Computed values

formula	symmetry	case	theory	remark	result
an extra Rh atom in amorphous Ta3N5	-	charge +2, Fermi level at mid-gap, mean over cells' lowest sites	PBEsol on r²SCAN geometries	not checked against measurements; a learned potential made the glass	heat of solution relative to bulk Rh -0.42 eV; solution energy with a gas-phase Rh atom as reference -7.10 eV
Ta2C	#164	Be atom occupying a C lattice site	RPBE on r²SCAN geometries	not checked against measurements	dissolution energy of Be with bulk Be and diamond as reference states 3.30 eV